When monoclinic Ca2MnVO6 (#14) is calculated with r²SCAN, the density is 4.50 g/cm³, the energy above competing phases is 48 meV/atom and the cohesive energy is 5.74 eV/atom.
We ran r2SCAN+rVV10 on a (010)-oriented orthorhombic AuI surface (#63) and found that its work function is 5.05 eV.
When a neutral vacancy on the O sublattice (V_O) in triclinic KSr15Ir8Ta8O48 (#1) is calculated with r²SCAN, the change of the net moment by a vacancy is 0.87 μB.
We ran r²SCAN on tetragonal VZn2Ga (#123) and found that its largest atomic moment is 1.24 μB, its magnetisation is 0.00 T, its size of the spin polarisation at Fermi level is 0.00 % and its lead of parallel spins over the best other order is -22.9 meV per magnetic atom.
We ran r²SCAN on cubic Ca3NTe (#221) and found that its density is 3.83 g/cm³, its energy above competing phases is 116 meV/atom, its cohesive energy is 3.87 eV/atom and its states at Fermi level is 0.31 per eV per atom.
When triclinic LiZn7V7O24(SO4) (#1) is calculated with PBEsol, the density is 4.09 g/cm³ and the energy above competing phases is 27 meV/atom.
We ran r²SCAN on Zr8N9 (P63/mmc) and found that its net magnetic moment is 0.00 μB/atom.
We ran r²SCAN on trigonal AgCr2As2S4 (#156) and found that its density is 4.75 g/cm³, its energy above competing phases is 47 meV/atom, its cohesive energy is 3.64 eV/atom and its states at Fermi level is 0.30 per eV per atom.
When a (01-12)-oriented trigonal Yb4Mg2Sb2S3 surface (#164) is calculated with r2SCAN+rVV10 (remark: perhaps lowered by a distortion), the surface energy is 0.72 J/m2.
We ran r²SCAN on a (0001)-oriented trigonal Th2Pa2O9 surface (#164) and found that its ionization energy is 5.66 eV.
We ran r²SCAN on tetragonal CaCo7Si3 (#139) and found that its flatness of the equilibrium shape is 1.33, its share of the equilibrium shape on its main form of face is 22 %, its mean surface energy of the equilibrium shape is 1.88 J/m², its formation energy of a 5 nm particle is -0.108 eV per atom and its sphericity of the equilibrium shape is 0.94.
When a (101)-oriented tetragonal K16Hg5Te8 surface (#123) is calculated with r²SCAN, the ionization energy is 3.34 eV.
When monoclinic ordered W0.5Mo0.5O3 (#10) is calculated with r2SCAN+U, the formation energy is -2.03 eV/atom.
When triclinic Cs3InNb4W4O24 (#1) is calculated with r2SCAN+U, the formation energy is -2.56 eV/atom.
When NiAs-type NiBi (P63/mmc) is calculated with r²SCAN, the bulk modulus is 102 GPa.
When Na on the Sr site (Na_Sr) in monoclinic ordered SrSn0.5Si0.5N2 (#4) is calculated with the study of a defect (r2SCAN, against HSE06's band edges, with one trapped carrier's self-interaction removed), the defect's formation energy in mid-gap, under the growth that favours it is 0.45 eV.
When tetragonal BaCuGeO (#139) is calculated with r2SCAN+rVV10, the surface energy of the lowest termination of the easiest face is 0.67 J/m².
We ran r²SCAN on orthorhombic Hf7Pd35Te12 (#65) and found that its density is 10.10 g/cm³, its energy above competing phases is 5 meV/atom, its cohesive energy is 4.64 eV/atom and its states at Fermi level is 0.36 per eV per atom.
When tetragonal Si39C41 (#111) is calculated with r²SCAN, the shear modulus is 205 GPa and the Young's modulus is 475 GPa.
When trigonal Sm6Ge3Se14 (#143) is calculated with r2SCAN+rVV10, the volume is 24.9 Å³/atom.
When Zr6Sn2C (P21/c) is calculated with r²SCAN, the density is 6.85 g/cm³, the energy above competing phases is 136 meV/atom, the cohesive energy is 5.86 eV/atom and the states at Fermi level is 0.49 per eV per atom.
We ran r²SCAN on tetragonal Ti3BeGe4Sb2 (#129) and found that its formation energy is -0.39 eV/atom.
When rhombohedral KScTe2 (#166) is calculated with r²SCAN, the volume is 32.6 Å³/atom.
When the (22-43) surface of ScSn2 (P6222) is calculated with r²SCAN, the surface energy is 0.82 J/m2.
We ran r²SCAN on orthorhombic Ni2Ir3Zn3 (#65) and found that its shear modulus is 69 GPa and its Young's modulus is 188 GPa.
When triclinic Zr6SiBr8Cl4 (#2) is calculated with r²SCAN, the density is 4.33 g/cm³, the energy above competing phases is 101 meV/atom and the cohesive energy is 4.46 eV/atom.
We ran the study of a defect (r2SCAN, against HSE06's band edges, with one trapped carrier's self-interaction removed) on O vacancy in TiSn2O6 (Pnn2) and found that its mid-gap formation energy of an O vacancy at the oxygen-poor limit is -0.28 eV.
When trigonal Sc6Ge5Se18 (#164) is calculated with r2SCAN+rVV10, the bulk modulus is 29 GPa.
We ran r2SCAN+U on orthorhombic BaLa2NiO5 (#71) and found that its largest atomic moment is 1.63 μB, its magnetisation is 0.00 T and its lead of parallel spins over the best other order is -51 meV per magnetic atom.
We ran r2SCAN+rVV10 on trigonal Na2Zn2Al7P9 (#156) and found that its net magnetic moment is 0.00 μB/atom.
We ran HSE06 on monoclinic RbKCuVSe4 (#13) and found that its theoretical least direct gap is 2.02 eV.
We ran r²SCAN on orthorhombic MoReB (#69) and found that its net magnetic moment is 0.00 μB/atom.